Simulation summary

nitrogen jump along Si¹⁺–B–Al with boron on the oxygen site and aluminum on the Si³⁺ site at the +8.5%-strained Si(001)/SiO2 interface (model B, across the 167° Si–O–Si bridge at site 31) / PET-MAD (a learned potential) / final-state energy relative to the initial state of the hop: -0.391 eV / Em: 1.50 eV
In for Ge in plane 3 (site 4, with 2 Ge and 2 Si as neighbours) at a contact of amorphous Ti0.50(Si,Ge)0.50 on Si0.5Ge0.5, sample 9 / HSE06 with spin–orbit coupling / segregation energy with respect to a bulk site: -0.722 eV / change in electron barrier height (ΔΦB,n): 0.532 eV
oxygen on a monolayer of Tc on Pt(111) at +2.4% strain / the mean of r²SCAN and BEEF-vdW / ΔE_ads(O, θ = 1/4 ML): -4.02 eV / adsorption energy of oxygen on increasing the coverage from 1/4 to 1/2 ML: -3.51 eV / adsorption energy of oxygen on increasing the coverage from 1/2 to 1 ML: -3.08 eV / work function at 1/4 ML relative to the clean surface: -0.10 eV / wavenumber of the perpendicular mode of adsorbed O at 1/4 ML: 437 cm-1 / energy to exchange the top two layers with adsorbed oxygen: 0.58 eV/atom
Mo Σ3(112) with C_i at each of GB sites 1 and 2 / LDA (SIESTA, on a learned potential's structure, single-ζ) / resistance-area product: 1.928 fΩ m²